With rev-vdW-DF2, we obtain for *SiBr2 → *SiBr + *Br on Mo5Si3(110) (Si-terminated) a Br-Si bond length in the transition state (breaking bond) of 2.74 Å, a magnitude of the imaginary frequency at the transition state in the rigid-slab approximation of 96 1/cm, a net QTAIM charge on the adsorbate in the transition state of -0.43 e and a ZPE correction to E_a,fwd of -0.01 eV.